r²SCAN with the gap of HSE06, with independent particles predicts that FeGa2N3 (space group Pmn21) has a 193 nm k value of the film of 0.86 and a n_film(193 nm) of 2.12.